{"formula": "Ca4BiSbO", "sg": "I4mm", "case": "(101) surface, ending in Ca over Sb, from the bulk band edges", "xc": "DFT-HSE06", "electron affinity (EA) [eV]": 1.84}
{"formula": "AgAs3O8", "sg": "C2/m, monoclinic", "case": "(001)-oriented surface, top layer a half-occupied layer of Ag, then O, from the bulk band edges", "xc": "DFT-HSE06", "electron affinity (EA) [eV]": 4.54}